Calculated properties

amorphous In-Ga-Zn oxide (In:Ga:Zn = 1:4:1), Ga atom (bonded to 4 O; 3.47 Å from the defect) at an O vacancy (charge 0; the missing O was bonded to 3 Ga; nearest metals Ga at 1.4 Å, Ga at 1.7 Å, Ga at 2.4 Å, Ga at 3.5 Å and In at 3.6 Å) by LAK on r2SCAN geometries (remark: such values missed their lab check; a learned potential made the glass) → nuclear quadrupole coupling constant C_Q of ⁷¹Ga -11.6 MHz
amorphous In-Ga-Zn oxide (In:Ga:Zn = 2:1:1), Ga atom (bonded to 5 O; 2.43 Å from the defect) at interstitial H (charge -1; as a hydroxyl; nearest metals Ga at 2.4 Å, In at 2.5 Å, Ga at 2.7 Å, Zn at 2.7 Å and In at 2.7 Å) by r²SCAN (remark: such values missed their lab check; a learned potential made the glass; metals trap two of the electrons, and in HSE06 such forms are almost never as stable as charge +1; includes a lasting rearrangement of the glass) → nuclear quadrupole coupling constant C_Q of ⁷¹Ga -15.8 MHz, asymmetry parameter of the nuclear quadrupole interaction 0.62
amorphous ternary oxide containing gallium and zinc in a mole ratio of 2 to 1, Ga atom (with a share of the trapped electrons; neighbours O at 1.87, 1.89 and 1.97 Å; nearest metal Ga at 2.43 Å; 3.09 Å from the defect) at interstitial H (charge -1; as a hydroxyl; nearest metals Ga at 2.5 Å, Ga at 2.5 Å, Ga at 2.6 Å, Ga at 3.0 Å and Ga at 3.1 Å) by LAK on r2SCAN geometries (remark: such values missed their lab check; a learned potential made the glass; metals trap two of the electrons; includes a lasting rearrangement of the glass; the sign means little, as η is near 1) → nuclear quadrupole coupling constant C_Q of ⁷¹Ga 23.7 MHz, asymmetry parameter of the nuclear quadrupole interaction 0.93
amorphous In-Ga oxide (In:Ga = 3:1), Ga atom (bonded to 4 O; 2.01 Å from the defect) at an O vacancy (charge +2; the missing O was bonded to 2 In and 2 Ga; nearest metals Ga at 2.0 Å, Ga at 2.1 Å, In at 2.6 Å, In at 2.7 Å and In at 3.6 Å) by r²SCAN (remark: such values missed their lab check; a learned potential made the glass; the sign means little, as η is near 1) → nuclear quadrupole coupling constant C_Q of ⁷¹Ga 16.5 MHz, asymmetry parameter of the nuclear quadrupole interaction 0.98
amorphous ternary oxide containing indium and gallium in a mole ratio of 2 to 1, Ga atom (bonded to 4 O; 3.24 Å from the defect) at interstitial H (charge +1; as a hydroxyl; nearest metals In at 2.3 Å, In at 2.6 Å, In at 2.7 Å, In at 2.7 Å and Ga at 3.0 Å) by HSE06 on r2SCAN geometries (remark: such values missed their lab check; a learned potential made the glass; the sign means little, as η is near 1) → nuclear quadrupole coupling constant C_Q of ⁷¹Ga 15.5 MHz
amorphous ternary oxide containing indium and gallium in a mole ratio of 1 to 5, Ga atom (bonded to 6 O; to 5 O without the defect; 2.26 Å from the defect) at interstitial H (charge -1; as a hydroxyl; nearest metals Ga at 2.2 Å, Ga at 2.3 Å, Ga at 2.3 Å, Ga at 2.6 Å and Ga at 2.7 Å) by r²SCAN (remark: such values missed their lab check; a learned potential made the glass; metals trap two of the electrons, and in HSE06 such forms are almost never as stable as charge +1; includes a lasting rearrangement of the glass) → nuclear quadrupole coupling constant C_Q of ⁷¹Ga 17.6 MHz, asymmetry parameter of the nuclear quadrupole interaction 0.14
amorphous Ga2O3, Ga atom (with a share of the trapped electrons; neighbours O at 1.87, 1.91 and 1.91 Å; nearest metal Ga at 2.49 Å; 1.65 Å from the defect) at an O vacancy holding one H (charge -1; as H on metal; the missing O was bonded to 3 Ga; nearest metals Ga at 1.4 Å, Ga at 1.7 Å, Ga at 2.1 Å, Ga at 3.1 Å and Ga at 3.5 Å) by r²SCAN (remark: such values missed their lab check; a learned potential made the glass; metals trap two of the electrons) → nuclear quadrupole coupling constant C_Q of ⁷¹Ga -11.5 MHz, asymmetry parameter of the nuclear quadrupole interaction 0.26
amorphous InGaZnO_x (In/Ga/Zn molar ratio 3/1/2), Ga atom (bonded to 4 O; 3.42 Å from the defect) at an O vacancy with one H 2.1 Å away (charge -1; as H on metal; the missing O was bonded to 3 In; the metals nearest to the vacant site are In at 1.8 Å, In at 2.1 Å, In at 2.5 Å, In at 3.7 Å and In at 3.7 Å) by LAK on r2SCAN geometries (remark: such values missed their lab check; a learned potential made the glass; the structure isn't a minimum in HSE06; it may ionize in a larger cell; metals trap two of the electrons, and in HSE06 such forms are almost never as stable as charge +1; the sign means little, as η is near 1) → nuclear quadrupole coupling constant C_Q of ⁷¹Ga -13.3 MHz
amorphous ternary oxide containing gallium and zinc in a mole ratio of 1 to 5, Ga atom (bonded to 4 O; to 5 O without the defect; 2.38 Å from the defect) at an O vacancy (charge +2; the missing O was bonded to 1 Ga and 2 Zn; nearest metals Ga at 2.4 Å, Zn at 2.7 Å, Zn at 2.7 Å, Zn at 2.7 Å and Zn at 2.8 Å) by LAK on r2SCAN geometries (remark: such values missed their lab check; a learned potential made the glass) → nuclear quadrupole coupling constant C_Q of ⁷¹Ga 19.6 MHz
a-InGaZnO4 at a low density of 5.53 g/cm³, Ga atom (bonded to 5 O; 2.42 Å from the defect) at two interstitial H from a split H2 (charge 0; as one H on metal and a hydroxyl; the metals nearest to either H are Zn at 1.6 Å, Ga at 2.4 Å, Zn at 2.5 Å, Ga at 2.6 Å and Zn at 2.7 Å) by r²SCAN (remark: such values missed their lab check; a learned potential made the glass) → nuclear quadrupole coupling constant C_Q of ⁷¹Ga 18.9 MHz, asymmetry parameter of the nuclear quadrupole interaction 0.69
amorphous ternary oxide containing indium and gallium in a mole ratio of 1 to 2, Ga atom (bonded to 5 O; 3.82 Å from the defect) at interstitial H (charge -1; as H on metal; nearest metals In at 1.8 Å, Ga at 1.9 Å, Ga at 2.6 Å, In at 2.7 Å and Ga at 3.2 Å) by HSE06 on r2SCAN geometries (remark: such values missed their lab check; a learned potential made the glass; usually not the lowest form at this charge) → nuclear quadrupole coupling constant C_Q of ⁷¹Ga 25.3 MHz
amorphous ternary oxide containing gallium and zinc in a mole ratio of 5 to 1, Ga atom (bonded to 4 O; to 5 O without the defect; 3.77 Å from the defect) at an O vacancy (charge 0; the missing O was bonded to 3 Ga; nearest metals Ga at 1.5 Å, Ga at 1.8 Å, Ga at 2.4 Å, Zn at 3.2 Å and Ga at 3.5 Å) by HSE06 on r2SCAN geometries (remark: such values missed their lab check; a learned potential made the glass) → nuclear quadrupole coupling constant C_Q of ⁷¹Ga 23.8 MHz
amorphous InGaZnO_x (In/Ga/Zn molar ratio 2/3/1), Ga atom (bonded to 4 O at 1.80 to 1.90 Å), defect-free, quenched sample 8 by r²SCAN (remark: such values missed their lab check; a learned potential made the glass; the sign means little, as η is near 1) → nuclear quadrupole coupling constant C_Q of ⁷¹Ga 14.0 MHz, asymmetry parameter of the nuclear quadrupole interaction 0.91
amorphous ternary oxide containing gallium and zinc in a mole ratio of 1 to 2, Ga atom (bonded to 4 O at 1.84 to 1.92 Å), defect-free, quenched sample 7 by r²SCAN (remark: such values missed their lab check; a learned potential made the glass) → nuclear quadrupole coupling constant C_Q of ⁷¹Ga 14.4 MHz, asymmetry parameter of the nuclear quadrupole interaction 0.60
amorphous ternary oxide containing gallium and zinc in a mole ratio of 1 to 1, Ga atom (bonded to 5 O; 4.00 Å from the defect) at interstitial H (charge -1; as H on metal; nearest metals Zn at 1.6 Å, Ga at 2.1 Å, Ga at 2.4 Å, Zn at 3.0 Å and Zn at 3.1 Å) by r²SCAN (remark: such values missed their lab check; a learned potential made the glass; usually not the lowest form at this charge) → nuclear quadrupole coupling constant C_Q of ⁷¹Ga -2.1 MHz, asymmetry parameter of the nuclear quadrupole interaction 0.41
amorphous InGaZnO_x (In/Ga/Zn molar ratio 3/2/1), Ga atom (bonded to 4 O; 2.96 Å from the defect) at interstitial H (charge +1; as a hydroxyl; nearest metals Zn at 2.3 Å, Ga at 2.4 Å, In at 2.6 Å, Ga at 3.0 Å and In at 3.0 Å) by LAK on r2SCAN geometries (remark: such values missed their lab check; a learned potential made the glass) → nuclear quadrupole coupling constant C_Q of ⁷¹Ga 12.4 MHz
amorphous InGaZnO_x (In/Ga/Zn molar ratio 3/1/1), Ga atom (bonded to 5 O at 1.87 to 2.09 Å), defect-free, quenched sample 7 by HSE06 on r2SCAN geometries (remark: such values missed their lab check; a learned potential made the glass) → nuclear quadrupole coupling constant C_Q of ⁷¹Ga -27.9 MHz
amorphous InGaZnO_x (In/Ga/Zn molar ratio 5/1/6), Ga atom (bonded to 5 O; to 4 O without the defect; 3.46 Å from the defect) at an O vacancy holding one H (charge -1; as H on metal; the missing O was bonded to 4 Zn; nearest metals Zn at 1.8 Å, Zn at 1.9 Å, Zn at 2.1 Å, Zn at 2.1 Å and Ga at 3.5 Å) by LAK on r2SCAN geometries (remark: such values missed their lab check; a learned potential made the glass; it may ionize in a larger cell; metals trap two of the electrons, and in HSE06 such forms are almost never as stable as charge +1) → nuclear quadrupole coupling constant C_Q of ⁷¹Ga -11.6 MHz
amorphous In-Ga-Zn oxide (In:Ga:Zn = 1:2:1), Ga atom (bonded to 5 O; 3.12 Å from the defect) at interstitial H (charge +1; as a hydroxyl; nearest metals Ga at 2.4 Å, Ga at 2.4 Å, Zn at 2.6 Å, Zn at 2.7 Å and In at 2.8 Å) by HSE06 on r2SCAN geometries (remark: such values missed their lab check; a learned potential made the glass; the sign means little, as η is near 1) → nuclear quadrupole coupling constant C_Q of ⁷¹Ga 9.3 MHz